Calculated properties

| Formula | Case | Theory | Remark | Result |
|---|---|---|---|---|
| amorphous In-Ga-Zn oxide (In:Ga:Zn = 4:1:1) | Ga atom (neighbours O at 1.87, 1.90 and 2.00 Å; H at 1.58 Å; nearest metal In at 3.05 Å; 1.58 Å from the defect) at an O vacancy holding one H (charge +1; as H on metal; the missing O was bonded to 1 In and 2 Ga; nearest metals Ga at 1.8 Å, In at 2.3 Å, Ga at 2.7 Å, In at 3.6 Å and In at 3.6 Å) | LAK on r2SCAN geometries | such values missed their lab check; a learned potential made the glass | C_Q (e²qQ/h) of ⁷¹Ga 29.2 MHz; asymmetry η_Q of the quadrupole coupling tensor 0.39 |
| H/Si(001)-(2×1) (fully covered apart from the reacting sites) | band of the symmetric Si-H stretch of SiH3 bonded to Ge (one mode per cell) at the reacting site after the step SiH4(g) → SiH3* + H* (at the two atoms of one dimer (bare Si and bare Ge)), computational cell 2.4 nm² in area | DFT (PBEsol) | the product may have lower forms | ⟨d⟩ of the stretching bonds 1.499 angstrom |
| bare RuAl(110) | C atom (bonded to H, 2 C and Ru; one of 4 alike) of intact adsorbed (benzene)(1,3-cyclohexadiene)ruthenium, coverage 1.00 per nm² | r2SCAN+rVV10 | partly dissociated, with a bond stretched by over 18%; at best metastable, as a reacted form is lower | r(C-H) 1.08 angstrom; shortest C–C bond 1.42 angstrom; length of the longest carbon–carbon bond 1.44 angstrom; r(C-Ru) 2.28 angstrom; height relative to the topmost heavy atom of the surface before adsorption 3.2 angstrom |
| an N vacancy near the interface of Si4O5N2 on Si(001) | 3.7 Å into the amorphous Si4O5N2 from interface 2, at a site bonded to 3 Si | HSE06 hybrid DFT | one site in one model; the defect moves or rebonds away from this site | net spin polarization N↑ − N↓ in charge state +1 0.00 μ_B; d_min(Si–Si) across the vacancy, q = +1 3.01 angstrom |
| H loss from adsorbed Mo(NH₃)F₅ to give Mo(NH₂)F₅* and H* on β-Mo₂N(001) with Mo/N termination | - | RPBE//rev-vdW-DF2 | - | intrinsic activation energy of the surface step, from the adsorbed reactant 1.51 eV |
| Sc/F co-substituted anatase TiO₂ with 1 Sc on the Ti sublattice and 1 F on the O sublattice per 16 f.u. | most stable configuration found, fully relaxed cell, orthorhombic Pmm2 | r2SCAN+rVV10 | not checked against measurements | avg. bond distance for Ti 1.942 angstrom; effective coordination number of Ti 5.9; avg. bond distance for Sc 2.070 angstrom; effective coordination number of Sc 5.9 |
| organosilicate glass (SiCOH) with 25% of its bridges as Si-CH₂-Si (Si₃₂C₁₆O₄₈H₃₂ model) | one Kr atom, geometry: transition state, site: bottleneck of one cell, ring atoms: 8 Si, 3 C, 5 O, center to nearest atom of undisturbed glass: 1.83 Å, closest contact: Kr–H 2.37 Å | r2SCAN+rVV10 | the glass is a bond-switching model | highest harmonic frequency from the guest-only partial Hessian 150 1/cm; 2nd highest harmonic frequency from the guest-only partial Hessian 110 1/cm |
| fluorine-functionalized amorphous SiO₂ at a coverage of 4.1 F/nm² | reaction MoCl5 → MoCl4* + Cl*, 1.45 nm² surface unit cell, gas-phase pressure of 10 Pa | transition-state theory on optB88-vdW//r2SCAN+rVV10 | r2SCAN+rVV10 missed its lab check on sticking probabilities; one patch of a glass that a learned potential made; the slab has a lower form; with estimated vibrations | log10 of the net turnover frequency in s⁻¹ at 150 °C, neglecting competing reactions -24.3; log10 of the net turnover frequency in s⁻¹ at 250 °C, neglecting competing reactions -19.9; log10 of the net turnover frequency in s⁻¹ at 350 °C, neglecting competing reactions -16.9; log10 of the net turnover frequency in s⁻¹ at 450 °C, neglecting competing reactions -14.7 |
| gaseous GaH(NH2) | name: amidohydridogallium | ωB97M-V//ωB97X-D3(BJ) | not checked against measurements | ionization energy without geometry relaxation 7.97 eV; adiabatic ionization energy (AIE) 6.75 eV; vertical electron affinity (VEA) 0.75 eV; EA_ad 1.22 eV; E(neutral) − E(anion) at the anion's equilibrium geometry 1.56 eV |
| amorphous Al₂O₃ with 7.2 OH/nm² | reaction [CHO2]* + MoO2Cl2 → Cl* + [CHO2]MoO2Cl* at a full inhibitor layer of HCOOH (bound by HCOOH + OH* → CHO2* + H2O; 4.5 per nm²), 1.11 nm² of surface per supercell | r2SCAN+rVV10 | not checked against measurements; an unconfirmed saddle; one patch of a glass that a learned potential made; the slab has a lower form | transition-state energy relative to the separated reactants 0.34 eV; transition-state energy relative to the adsorbed state 1.35 eV |
| 7-cation-layer free-standing (101̄0) slab of hexagonal wurtzite GaN (P63mc) | no adsorbates | one-shot HSE06 on r2SCAN+rVV10 orbitals and geometries | not checked against measurements; the k-mesh can miss a band edge | electron affinity E_vac − E_C (bulk E_C, avg. of both faces) 3.44 eV |
| a-In–Ga–Zn–O with cation ratio In:Ga:Zn = 2:1:2 | O atom (neighbours Ga at 1.97 Å (which has 3 O), Zn at 2.01 Å (4 O), In at 2.15 Å (4 O), In at 2.32 Å (6 O); 2.5 Å from the defect) at an O vacancy (charge 0; the missing O was bonded to 1 In, 1 Ga and 1 Zn; nearest metals Ga at 1.5 Å, Zn at 1.6 Å, In at 2.2 Å, Zn at 3.3 Å and Zn at 3.4 Å), smeared by 1 eV, energy axis anchored to the peak position measured for ZnO | r2SCAN with a full core hole | not checked against measurements; a learned potential made the glass | O K-edge XAS peak cross-section (1st of 3 peaks) 0.38 Mb; O K-edge absorption cross section at the 2nd of 3 peaks 1.03 Mb; O K-edge XANES peak cross-section (peak 3 of 3) 0.93 Mb |
| third transition state in the aqueous cleavage of the Si-As bond of Si(OH)3-AsH2 (a cluster model of arsenic-doped silicon) by water | 3 further explicit waters, in pure water, associative path; at this point: 2 H transfers | B3LYP-D4/C-PCM | - | r(Si–As_leaving) 3.960 angstrom; imaginary-mode frequency ν_i (magnitude) 262 1/cm |
| (2×1) phase of Cl-covered Si(001) | neutral In atom on Si's site, slab model with a 2.36 nm² lateral cell | r2SCAN+rVV10 | - | average In–host bond length for In in the sixth atomic layer 2.53 angstrom; mean length of the In atom's bonds to the host (in the ninth atomic layer) 2.53 Å; mean length of the In atom's bonds to the host (in the top atomic layer, without that site's Cl) 2.56 Å |
| β-Si₃N₄(0001) with 6.0 NH₂/nm² and 6.0 NH/nm² | band of the symmetric N-H stretch of weakly hydrogen-bonded NH2 bonded to Si (one mode per cell) at the reacting site after the step N-H* + SiMe2(NMe2)2 → N-SiMe(NMe2)2* + CH4, computational cell 1.5 nm² in area | DFT (PBEsol) | not checked against measurements; the product may have lower forms; rough, from few k-points | infrared band strength per cell, summed over the two in-plane axes 10 km/mol |
| amorphous-phase HfO₂, θ(F) = 6.7 nm⁻² | reaction Hf* + 4 F* + 2 HI(g) → Hf vacancy + HfF2I2(g) + 2 HF(g) at a top Hf atom (originally bonded to 5 F and 1 O), periodic surface cell, 1.19 nm² in area | RPBE//r2SCAN+rVV10 | r2SCAN+rVV10 missed its lab check on which materials etch; one patch of a glass that a learned potential made; the surface is metastable, as it has a lower form | overall reaction energy per removed atom 2.23 eV |
| isolated Li⁰–Zr⁰ atom pair | lowest state found, impact parameter b = 0, vs. E_cm | scalar-relativistic CCSD(T) | not checked against measurements | classical turning point at 1 eV 1.890 angstrom; classical turning point at 3 eV 1.586 angstrom; classical turning point at 10 eV 1.264 angstrom; classical turning point at 30 eV 1.003 angstrom; classical turning point at 100 eV 0.719 angstrom; classical turning point at 300 eV 0.501 angstrom |
| amorphous InGaZnO4 | O atom (bonded to 1 In and 3 Zn; 3.25 Å from the defect) at an O vacancy (charge +2; the missing O was bonded to 1 In and 3 Zn; nearest metals Zn at 2.0 Å, In at 2.2 Å, Zn at 2.4 Å, Zn at 2.7 Å and Zn at 3.3 Å) | LAK on r2SCAN geometries | such values missed their lab check; a learned potential made the glass; includes a lasting rearrangement of the glass; the sign means little, as η is near 1 | NQCC C_Q for ¹⁷O -2.05 MHz |
| bcc Mo Σ11[11̄0](113) symmetric tilt GB | - | RPBE | not checked against measurements | W_sep (work of separation) 3.97 J m⁻² |
| gaseous Sc(OMe) | name: methoxoscandium | ωB97M-V//ωB97X-D3(BJ) | not checked against measurements; unsure, as CCSD(T) disagrees | adiabatic ionization energy (AIE) 6.13 eV |
| anatase TiO2 with 1 Sr for Ti and 2 interstitial H in 16 formula units | lowest arrangement found, stress-free, space group C2, the ideal anatase cell's axes a ≤ b | DFT (PBEsol) | not checked against measurements; includes local shifts around the defects | mean Ti polar displacement along the a axis 0.019 angstrom; average Ti polar off-centering along b 0.019 angstrom; average Ti polar off-centering along c 0.000 angstrom; ionic polarization P_ion (nominal charges) 2.7 μC cm⁻² |
| SrTiO₃ perovskite (2 Nd_Sr + 1 Sr vacancy per 4 f.u.) | lowest-energy configuration found, zero stress, space group Cm, pseudocubic axes with a ≤ b ≤ c | DFT-LDA | the same calculation in PBEsol on the r2SCAN+rVV10 structure missed its lab check | ion-clamped dielectric constant in the a direction 6.36; ε_∞ (E ∥ b) 6.30; ε_∞ along c 6.35 |
| nonpolar orthorhombic Pbcn polymorph of Hf₀.₅Zr₀.₅O₂ in which Gd occupies 3.12% of the metal positions and F occupies 1.56% of the anion positions | no applied stress, one SQS realization with cell contents Zr₁₆Hf₁₅GdO₆₃F | HSE06 on r2SCAN+rVV10 geometries | not checked against measurements; 4f levels left out | calculated electronic band gap (counting any defect levels) 6.21 eV |
| Al at Ti's lattice site in an m-ZrO₂(010) stack between TiN(001) electrodes | electrode termination layer at interface 1, bonded to 5 N and 1 O atoms, sheet density 9.2×10¹³/cm² | LAK | one site in one model | atoms-in-molecules (AIM) net charge on the aluminum atom 2.56 e |